With MACE-MPA-0 (machine-learned potential), we obtain for Ba2PbTi3O9 (space group P3m1) (remark: doubtful: the cell and its end members may not have kept one structure) a ΔE_mix vs. R3m BaTiO3 and R3m PbTiO3 of -2.766 meV atom⁻¹.
Calculations on Ti3Pb2BaO9 (space group P3m1, no. 156) with PBE (remark: doubtful: the cell and its end members may not have kept one structure) yield a ΔE_mix vs. R3m BaTiO3 and R3m PbTiO3 of 2.559 meV atom⁻¹.